Calculated properties

r2SCAN+rVV10 predicts that a surface Si atom (bonded to O and 2 C, and to N of the adsorbate; 1.5 Å below the adsorbate-free surface's top heavy atom) beside reacted NH (turned into CH4N (with CH3 from the slab, on Si)) on α-cristobalite SiO2(101) with 2.4 OSiMe3 and 2.4 OH per nm² (coverage 0.61 per nm²) (remark: one of several forms of this termination; other products may be lower) has a silicon–oxygen bond length of 1.64 Å, a smallest bond length d(Si–C) of 1.85 Å, a longest Si–C bond length of 1.86 Å and a Si–N bond length to the adsorbate of 1.75 Å.